Pd2Au3In2 (C2/m) by PBEsol → cell volume per atom 17.3 Å³ per atom
Au3 Ba1 Mg2 (P4/mmm) by mBEEF → cell volume per atom 21.2 Å³ per atom